Within DFT-PBEsol, the (211) surface of Mo6IrSi (Pm-3) is found to have a γ_surf of 3.1 J/m2.

Within DFT (r2SCAN), Al2WO6 (P42/mnm) is found to have a net magnetic moment μ of 0.0 μB/atom.

Re4Al3 (#139) was studied in a learned potential, quasi-harmonic to first order, on a structure that the potential relaxed and DFT didn't, where its orientationally averaged coefficient of linear thermal expansion α at room temperature from a machine-learned interatomic potential equals 6.0 ppm/K, its mean linear thermal expansion coefficient from 300 to 1000 K predicted by a machine-learning potential equals 6.6 ppm/K, its Grüneisen parameter γ at room temperature (MLIP) equals 1.63, its thermal pressure coefficient at room temperature from a machine-learning potential equals 4.25 MPa/K, its linear thermal expansion coefficient along the a axis at room temperature from a machine-learning potential equals 6.0 ppm/K and its linear thermal expansivity parallel to b at room temperature (machine-learned force field) equals 6.0 ppm/K.

Within DFT (r2SCAN), KAu5 (P6/mmm) is found to have an electrical resistivity at 300 K of 11 uOhm cm.

Cu3Sn2Sb (#194) was studied in r²SCAN+rVV10, where its mean atomic volume equals 19 A^3/atom.

AgCu2TaTe4 (P-42m) (temperature: 300, mass of: Ag, mass: 197.0) was studied in Boltzmann equation in r²SCAN, with Ag's mass set to 197, where its wave-like tunneling fraction of the lattice thermal conductivity at room temperature from the Boltzmann transport equation in r2SCAN with the mass of one element altered equals 1.46 %, its Γ_4ph/Γ_total of heat-carrying phonons at room temperature (r2SCAN, BTE, mass of one element changed) equals 9.6 %, its mean free path above which phonons carry half of the heat at room temperature (Boltzmann transport equation, r²SCAN, altered mass for one element) equals 105.2 nm, its κph,a (300 K, r2SCAN BTE, modified mass for one atomic species) equals 3.08 W/(m K), its phonon thermal conductivity along the b axis at room temperature from r²SCAN Boltzmann transport calculations with the mass of one atomic species modified equals 3.08 W/(m K) and its κph ∥ c (300 K, phonon BTE, DFT-r2SCAN, modified mass for one element) equals 2.26 W/(m K).

Ba3Sc2Te4S2 (C2/c) (temperature: 300) was studied in Boltzmann equation in PET-MAD, on a structure that the potential relaxed and DFT didn't, where its MLIP-BTE average phonon linewidth normalized by frequency at room temperature equals 10.20 %.

In5O2 (#164) (spin-orbit: if heavy) was studied in isotropic Eliashberg theory in r²SCAN, where its superconducting critical temperature Tc from the isotropic Eliashberg equations equals 4.8 K.

Sc2Nb2C3 (P4/mmm) was studied in DFT (r2SCAN), where its ΔHf equals -0.6 eV per atom.

Pb7Sb2F20 (#12) was studied in r²SCAN+rVV10 (remark: without LO-TO splitting), where its ω_max(Γ) equals 521 cm⁻¹.

K3Mo4O12 (#229) was studied in DFT (r2SCAN), where its bulk modulus K equals 215 GPa.

Within r²SCAN+rVV10, MgP4Te (Pc) (gap: HSE06, wavelength: 589, thickness: 500) is found to have a calculated EP at the smallest direct gap of 1.05 eV.

the ordered W0.5Mo0.5Te2 (111) surface (#8) was studied in DFT (r2SCAN) (remark: may be polar), where its γ_surf equals 0.4 J/m2.

Within r²SCAN+U, ZnMo2O4 (Pnma) is found to have a maximum atomic magnetic moment μ_max of 1.75 μ_B, a spontaneous magnetization of 0.00 T and a ferromagnetic stabilization energy relative to the lowest competing magnetic order of -68 meV per magnetic atom.

LiGaB2O5 (Ima2) was studied in DFT (r2SCAN), where its ΔHf equals -2.4 eV per atom.

Within r²SCAN+rVV10, under hydrostatic pressure, SrBeI4 (#62) is found to have a bulk modulus K under hydrostatic loading of 17 GPa.